gas-phase dissociative ionization e⁻ + SiH3(CH2tBu) → SiH3 + CH2tBu⁺ (rearranged) + 2 e⁻; r2SCAN-D4//ωB97X-D3(BJ) (remark: not checked against measurements); reaction threshold energy from thermochemistry at 0 K: 9.75 eV
gas-phase dissociative electron attachment e⁻ + InBr3(NHMe2) → InBr2(NHMe2) + Br⁻; ωB97M-V//ωB97X-D3(BJ) (remark: not checked against measurements); reaction threshold energy from thermochemistry at 0 K: 0.25 eV
the gas-phase dissociative electron attachment e⁻ + SiMe(vinyl) → Si(vinyl) + CH3⁻; ωB97M-V//ωB97X-D3(BJ) (remark: not checked against measurements); reaction threshold energy from thermochemistry at 0 K: 3.16 eV
gas-phase dissociative ionization e⁻ + Y(EtCp) → Y + EtCp⁺ + 2 e⁻; ωB97M-V//ωB97X-D3(BJ) (remark: not checked against measurements; a ground state's spin is unsure; an atom's spin-orbit lowering may be too small); reaction threshold energy from thermochemistry at 0 K: 11.92 eV
gas-phase ion-pair formation e⁻ + SiMe3(iPr) → SiMe3⁻ + iPr⁺ + e⁻; B2GP-PLYP-D3(BJ)//ωB97X-D3(BJ) (remark: not checked against measurements); reaction threshold energy from thermochemistry at 0 K: 10.10 eV
gas-phase dissociative electron attachment e⁻ + InMe2(tBu) → InMe2⁻ + tBu; B2GP-PLYP-D3(BJ)//ωB97X-D3(BJ) (remark: not checked against measurements); reaction threshold energy from thermochemistry at 0 K: 0.97 eV
gas-phase ion-pair formation e⁻ + GaMe2(NH2) → GaMe(NH2)⁺ + CH3⁻ + e⁻; CCSD(T)//ωB97X-D3(BJ) (remark: not checked against measurements); reaction threshold energy from thermochemistry at 0 K: 9.57 eV
gas-phase dissociative ionization e⁻ + AlH(OMe) → Al(OMe)⁺ + H + 2 e⁻; B2GP-PLYP-D3(BJ)//ωB97X-D3(BJ) (remark: not checked against measurements); reaction threshold energy from thermochemistry at 0 K: 10.03 eV